Formula  Symmetry  Method  Spectral position of the reflectivity minimum [nm]  R_min at the reflectivity dip [%]
orthorhombic Ba3Sb2F  Cmcm  r2SCAN+rVV10  730  21
Ti3MnFe4  P4/mmm  r2SCAN  520  47
trigonal Cs3Ag2PdBr9  P-3m1  r2SCAN+rVV10  400  2
monoclinic Ag7S5  C2/m  r2SCAN  480  16
cubic UNi4Al  F-43m  r2SCAN  580  50
tetragonal MgRh2Sb  P4/mmm  r2SCAN  540  49
Mg2Hf3Zn2  Cmmm  r2SCAN  550  64
trigonal Ti6Pb2O  P-3m1  r2SCAN  410  42
hexagonal Hf4Al3C6  P6_3/mmc  r2SCAN  660  24
Mg4Rh2AgAu  R-3m  r2SCAN  490  47
Ti2Co4Ga3  P-3m1  r2SCAN  420  52
tetragonal LaYAl  I4mm  r2SCAN  430  49
Li2AuSb  F-43m  r2SCAN  490  41
cubic Rh2CuSb  Fm-3m  r2SCAN  440  37
rhombohedral Sc4CoRhCu2  R-3m  r2SCAN  390  35
monoclinic Ag2AuTe2  C2/m  r2SCAN+rVV10  480  40